AgNi2S3 [P-3m1] by DFT (r2SCAN) -> resistivity times mean free path along worst axis 744 ×10⁻¹⁶ Ω m²
O₆PdY₂Zn [No. 14] by hybrid DFT (HSE06) -> calculated band gap 3.10 eV
Ca₃P₄Rh₄ [No. 71] by DFT (r2SCAN) -> colour CIELAB (L*) 76, colour CIELAB (a*) -1, colour CIELAB (b*) 6, colour CIELAB (C*) 6
ordered HfIn₀.₅Al₀.₅ [No. 123] by DFT (r2SCAN) -> absorption of a small sphere in water (400 to 700 nm) 15 μm²/μm³, absorption of a small sphere in water (700 to 1350 nm) 6.1 μm²/μm³
F₂SSi [No. 52] by r2SCAN+rVV10 -> mean Bader charge (Si) 3.09 e, mean Bader charge (S) -1.36 e, mean Bader charge (F) -0.86 e
O₂PbRb₂ [No. 2] by hybrid DFT (HSE06) -> calculated band gap 2.70 eV
Ag5In2 [C2/c] by DFT (r2SCAN) -> mean Bader charge (Ag) -0.11 e, mean Bader charge (In) 0.28 e
Cu₄Se₄Zr [No. 121] by DFT (r2SCAN) -> bulk over shear modulus 2.13, longitudinal sound speed 4.30 km/s, transverse sound speed 2.31 km/s, mean sound speed 2.58 km/s, Debye temperature 279 K, minimum lattice thermal conductivity 0.66 W/(m K)
Hf₅NSn₃ [No. 193] by DFT (r2SCAN) -> states at the Fermi level per eV per atom of its element (Hf 5d) 0.62, states at the Fermi level per eV per atom of its element (Sn 5s) 0.004, states at the Fermi level per eV per atom of its element (Sn 5p) 0.096, states at the Fermi level per eV per atom of its element (N 2p) 0.070
Ca₂Ir₇P₃Sc [No. 8] by DFT (r2SCAN) -> states at the Fermi level 0.53 per eV per atom
Ti5VCo4 [P4/mmm] by DFT (r2SCAN) -> interband ε2 (3 eV) 27, interband ε2 (5 eV) 8.7
SrAuZn2In [I4mm] by DFT (r2SCAN) -> states at the Fermi level per eV per atom of its element (Sr 4d) 0.73, states at the Fermi level per eV per atom of its element (Au 5d) 0.079, states at the Fermi level per eV per atom of its element (Zn 3d) 0.009, states at the Fermi level per eV per atom of its element (In 5s) 0.053, states at the Fermi level per eV per atom of its element (In 5p) 0.77
Cl₄Cs₂RbTl [No. 10] by hybrid DFT (HSE06) -> calculated least direct gap 5.10 eV, calculated band gap with spin-orbit coupling 4.72 eV, calculated least direct gap with spin-orbit coupling 4.85 eV
In₄Rh₂Ti₅ [No. 55] by DFT (r2SCAN) -> states at the Fermi level per eV per atom of its element (Ti 3d) 0.72, states at the Fermi level per eV per atom of its element (Rh 4d) 0.37, states at the Fermi level per eV per atom of its element (In 5s) 0.018, states at the Fermi level per eV per atom of its element (In 5p) 0.14
Ba₂Ga₄GeIn₃ [No. 115] by DFT (r2SCAN) -> nearest neighbours (In–Ga) 2.73 Å, nearest neighbours (Ga–Ge) 2.77 Å, nearest neighbours (Ba–In) 3.65 Å
Ge₃Y₂ [No. 127] by DFT (r2SCAN) -> plasma frequency 3.55 eV, rms Fermi velocity 5.51 ×10⁵ m/s, resistivity times mean free path 24.0 ×10⁻¹⁶ Ω m², lowest plasma frequency 2.79 eV, highest plasma frequency 3.87 eV, resistivity times mean free path along best axis 22.3 ×10⁻¹⁶ Ω m²